Computed values

GGA-PBEsol run on cubic CeNi4Hg (space group F-43m, #216) finished: log10(TK in K) = 4.0, Kondo-model probability of an empty cerium 4f shell = 45 %, 4f hybridization strength averaged over the 3 eV below the Fermi level = 276 meV
GGA-PBEsol run on tetragonal Ce2Sn5Bi (space group I4/mmm, #139) finished: log10(TK in K) = 2.5, Kondo-model probability of an empty cerium 4f shell = 5 %, 4f hybridization strength averaged over the 3 eV below the Fermi level = 98 meV
GGA-PBEsol run on tetragonal CeCoIn5 (space group P4/mmm, #123) finished: log10(TK in K) = 1.8, Kondo-model probability of an empty cerium 4f shell = 3 %, 4f hybridization strength averaged over the 3 eV below the Fermi level = 71 meV